## Sr2Ga3 (space group C2/c), Ge_{Ga} (site 3 of 3), 1/18 substitution
r²SCAN+D3(BJ) results
substitutional energy: -0.63 eV

## ZrSe3 (space group P21/m)
HSE06+D3(BJ) results
calculated widest DOS gap near the Fermi level EF: 0.728 eV
calculated ε(lowest unoccupied) − ε(highest occupied): 0.728 eV
expt.: optical gap 1.25 eV (ZrSe3 type)

## MgHgZn2Se2S2 (space group Cm)
HSE results
shear modulus (VRH average): 22.67 GPa
isotropic Young's modulus in the Voigt–Reuss–Hill (VRH) scheme: 60.31 GPa
excess enthalpy over a mechanical mixture of Cm MgHgZn2Se4 and Cm MgHgZn2S4: 0.064 meV atom⁻¹
Voigt-Reuss-Hill Poisson ratio ν_VRH: 0.330
vL (polycrystal): 4.204 km/s
transverse elastic wave velocity in the polycrystal: 2.116 km/s

## SmNi2Sb2 (space group P4/nmm)
HSE results
remark: not the ground state
calculated energy band gap: 0.00 eV